formula	symmetry	case	method	remark	average outward breathing displacement of the defect's nearest neighbours [Å]	largest atomic shift in the host crystal [Å]
B20 nickel monosilicide	-	neutral Ni vacancy, 32-atom supercell	PBEsol	-	-0.077	0.141
ReRu3	P63/mmc, no. 194	neutral Ru vacancy, 24-atom supercell	PBEsol	-	-0.018	0.046
TiW2B6	R-3m, no. 166	neutral W on the Ti site, 36-atom supercell	r²SCAN	-	0.015	0.018
InAlAsSb	Pmm2	neutral In-on-Al antisite, 32-atom cell	PBE	-	0.145	0.148
CoNiCu	P3m1, no. 156	neutral Co on the Cu site, 27-atom supercell	LDA	-	-0.015	0.034
ordered In0.5Al0.5P0.75As0.25	Pmm2, no. 25	neutral In on the Al site (next to 4 P), 32-atom supercell	r²SCAN	-	0.147	0.149
orthorhombic magnesium silicon nitride	-	neutral Mg vacancy, 32-atom supercell	r²SCAN	-	0.171	0.254
ScFeGe	P31m, no. 157	neutral Ge vacancy (next to 6 Fe and 3 Sc), 27-atom supercell	PBE	-	-0.135	0.442
cubic strontium titanium trioxide	Pm-3m, no. 221	neutral O vacancy, 40-atom supercell	PBE	-	0.074	0.097
TiPtSi2	Pm	neutral Pt-on-Ti antisite (site 2 of 4), 32-atom cell	PBEsol	-	-0.004	0.092
Ag3Cu3Sn2	Pm	neutral Ag vacancy (site 2 of 3), 32-atom cell	r²SCAN	-	-0.073	0.431
Cs5AgSe3	P31m, no. 157	neutral Ag on the Cs site (3-fold site), 27-atom supercell	PBE	-	-0.730	0.757
LuBa2Cu3O6	P4/mmm	neutral Cu vacancy (4-fold site), 48-atom cell	r²SCAN	-	0.100	0.133
MoVTe4	P-6m2, no. 187	neutral Mo vacancy, 24-atom supercell	rev-vdW-DF2	-	-0.066	0.084
ordered Ta0.4Nb0.6N	P-6m2, no. 187	neutral Nb vacancy (site 1 of 2), 40-atom supercell	PBEsol	-	0.077	0.154
ordered Ta0.5Nb0.5WS4	Imm2, no. 44	neutral S vacancy (site 2 of 4), 24-atom supercell	PBE+D3(BJ)	-	0.131	0.289
CaSeO4	I41/a	neutral Ca vacancy, 24-atom cell	r²SCAN	-	0.049	0.218
Ge2Si3	Cm	neutral Ge vacancy (next to 4 Ge), 30-atom cell	PBEsol	-	-0.349	0.402
Li2PdH4	I4/mmm	neutral H vacancy, 28-atom cell	PBEsol	-	-0.073	0.406
ordered Sn0.25Ge0.625Si0.125	R3m, no. 160	neutral Si on the Ge site (site 2 of 5), 32-atom supercell	r²SCAN	-	-0.030	0.034
GaTaC2	R3m, no. 160	neutral Ga on the Ta site, 28-atom supercell	PBE	-	0.034	0.070
SiGeO4	Cmmm	neutral Ge vacancy, under -2.25% of biaxial strain in the (001) plane ({001} on the underlying tetragonal axes), 24-atom cell	PBEsol	-	0.053	0.120
NbSi3C4	P3m1, no. 156	neutral Si vacancy (site 3 of 3), 32-atom supercell	r²SCAN	-	0.307	0.496
zincblende zinc monoselenide	-	neutral Zn vacancy, 32-atom supercell	PBEsol	-	-0.159	0.159
LiMg	Amm2	neutral Mg vacancy, under -1.5% of biaxial strain in the (10-10) plane, 32-atom cell	PBE	-	-0.027	0.064
ordered Mg0.25Zn0.75O	Pm-3m, no. 221	neutral O vacancy (next to 2 Mg and 4 Zn), 32-atom supercell	PBEsol	-	-0.057	0.132
sodium tetrafluoroaurate(III)	I4/mcm, no. 140	neutral F vacancy, 24-atom supercell	PBE	-	0.065	0.251
TiVO3	R3c	neutral Ti-on-V antisite, 40-atom cell	r²SCAN	not the ground state	-0.031	0.040
ordered TiSi0.5Ge0.5	Pmmm, no. 47	neutral Si vacancy, 32-atom supercell	PBEsol	-	-0.020	0.100
ordered Ga0.5Al0.5P	R3m, no. 160	neutral Ga vacancy, +4.5% biaxial strain in the (0001) plane (cubic {111}), 28-atom supercell	PBEsol	-	0.100	0.182
silicon(IV) oxide	P1, no. 1	neutral O vacancy (site 5 of 8), 24-atom supercell	PBE	-	-0.275	0.298
Sc2PbSnO6	R3, no. 146	neutral Sc vacancy (site 2 of 2), 30-atom supercell	PBEsol	-	0.242	0.642